{"compound": "the reaction RuO4* → RuO3* + O* on Ru/Si-terminated CsCl-type RuSi(110) precovered with 14.4 Si per nm²", "system": "0.97 nm² cell", "method": "r2SCAN+rVV10//rev-vdW-DF2", "remark": "the same calculation in rev-vdW-DF2 missed its lab check on clean surfaces' barriers; the surface itself rearranges; the barrier may be far too high, as the top wasn't joined to the reactant; no saddle, as the path falls straight to the products; further bonds break past the saddle", "E_max of the proposed path vs. gas-phase reactant [eV]": -8.66}
{"compound": "SrF₂(111)", "system": "reaction Sr(py)* + pyridine(g) → Sr(py)2* (py = pyridine) at a top Sr atom (originally bonded to 7 F), 1.29 nm² surface cell", "method": "r2SCAN+rVV10", "remark": "not checked against measurements; a state may be metastable; crowded by its periodic images", "energy change on ligand uptake [eV]": -0.38}
{"compound": "balanced reaction Ni(PF₃)₄(g) + 1/2 [AlCl₃]2(g) + 3/2 H₂(g) → NiAl(s) + 4 PF₃(g) + 3 HCl(g)", "method": "optB88-vdW//rev-vdW-DF2", "remark": "this method missed its lab check, putting depositions too far uphill", "free energy of reaction, ΔG_r, at 300 °C and a partial pressure of 1 bar for each gas [eV]": 0.59, "free energy of reaction, ΔG_r, at 400 °C and a partial pressure of 1 bar for each gas [eV]": -0.03}
{"compound": "5-atom Ni cluster on the Pt(111) surface", "system": "most stable structure located, not reacted with the substrate", "method": "r2SCAN+rVV10", "remark": "this method missed its lab check; the program warned about an electronic state", "energy gain per atom on clustering of isolated adatoms (positive if clustering is favourable) [eV]": 0.22, "single-atom removal energy, referenced to an isolated adatom on the surface [eV]": 0.55, "ΔE per atom relative to bulk metal [eV]": 0.45, "E_b = (E_slab + n E_atom − E_cluster/slab)/n [eV]": 4.40, "splitting energy into 3-atom + 2-atom adsorbed clusters [eV]": 0.64}
{"compound": "Mn-for-Ni substitution at the CSL interface of NiAl(110) and 3C-SiC(111) (Si-terminated)", "system": "on the highest-compression Ni site, 1 solute per 1.16 nm², 10:14 surface-cell ratio, 10.9° in-plane rotation, SiC under 1.4% and -0.6% strain", "method": "r2SCAN meta-GGA", "remark": "not checked against measurements; an idealized interface, with no sites tried inside the SiC", "segregation energy relative to a substitutional site in bulk NiAl (negative = favorable segregation) [eV]": 0.08}
{"compound": "Al₂O₃ on In₃GaZn₂O₈ (both amorphous)", "system": "O atom (bonded to 1 H at 1.02 Å and 2 Al at 1.75 to 1.81 Å; bonded to the added H; 3.6 Å into the amorphous Al2O3 from the interface) at interstitial H (charge +1; 4.1 Å into the amorphous Al2O3 from the interface) in a stack", "method": "HSE06 ΔSCF", "remark": "atoms' shifts narrowly missed their lab check; one small model of the interface; includes a wider rearrangement of the stack", "O 1s BE shift (reference: mean peak position inside the amorphous Al₂O₃, defect absent) [eV]": 1.36}
{"compound": "Ru diffusion along the Σ3 (111)[1-10] symmetric tilt grain boundary in fcc Ir", "method": "r2SCAN meta-GGA", "remark": "this method missed its lab check; not relaxed in its magnetic state", "change in diffusion activation energy from bulk to boundary (direction of lowest activation energy) [eV]": -0.69, "activation energy in the easiest direction minus the bulk value, plus the segregation energy [eV]": -0.73}
{"compound": "the reaction Co(CO)4* → Co(CO)3* + CO* on Si-terminated CoSi2(111) precovered with 5.4 I per nm²", "system": "1.12 nm² cell", "method": "RPBE//rev-vdW-DF2", "remark": "the barrier may be too high, as the path starts above the reactants' lowest state", "E_TS relative to the gas-phase reactant [eV]": 1.51}